Compound; System; Theory; Remark; Result
AlN; Zr–H complex (Zr_Al–H_i), charge 0; r2SCAN; such values missed their lab check, which had only other elements; "ΔEB(Al 2p) relative to the perfect crystal (initial state, mean of 2 atoms 2.3 Å from the defect centre) -0.04 eV; ΔEB(Al 2p) relative to the perfect crystal (initial state, mean of 2 atoms 2.8 Å from the defect centre) 0.11 eV; initial-state Al 2p core-level binding energy shift relative to the pristine crystal for an atom 3.3 Å from the defect center 0.05 eV; initial-state Al 2p core-level binding energy shift relative to the pristine crystal for an atom 3.5 Å from the defect center -0.03 eV; initial-state Al 2p core-level binding energy shift relative to the pristine crystal for an atom 4.5 Å from the defect center -0.23 eV; initial-state Al 2p core-level binding energy shift relative to the pristine crystal for an atom 4.7 Å from the defect center -0.16 eV"
AlAs; C–O complex (CAs–OAs), charge 0; r2SCAN; "such values missed their lab check, which had only other elements; one k-point can split like atoms by about 0.3 eV"; "initial-state Al 2p core-level binding energy shift relative to the pristine crystal for an atom 1.9 Å from the defect center 0.40 eV; ΔEB(Al 2p) relative to the perfect crystal (initial state, mean of 2 atoms 2.8 Å from the defect centre) 0.74 eV; ΔEB(Al 2p) relative to the perfect crystal (initial state, mean of 2 atoms 2.9 Å from the defect centre) -0.05 eV; initial-state Al 2p core-level binding energy shift relative to the pristine crystal for an atom 3.8 Å from the defect center 0.78 eV; initial-state Al 2p core-level binding energy shift relative to the pristine crystal for an atom 4.0 Å from the defect center -0.15 eV; initial-state Al 2p core-level binding energy shift relative to the pristine crystal for an atom 4.2 Å from the defect center -0.09 eV"